intermetallic Ti4Pd (space group I4/mmm, #139), substitutional niobium on the titanium site (next to 1 Pd and 13 Ti), 1/20 substitution; r2SCAN; substitution energy: -0.19 eV
intermetallic TiNbGaAl (space group Pmmm, #47), substitutional zirconium on the titanium site, 1/8 substitution; PET-OMat-S (machine-learned potential); substitution energy: 0.21 eV
Hf2TiN3 (hafnium titanium nitride) (space group P2_1/m, #11), substitutional oxygen on the nitrogen site (next to 5 Hf and 1 Ti), 1/12 substitution; r2SCAN; substitution energy: -1.07 eV
Fe4TiSi3 (iron titanium silicide) (space group P4/mmm, #123), substitutional phosphorus on the silicon site (site 1 of 3), 1/12 substitution; PBEsol; substitution energy: 0.75 eV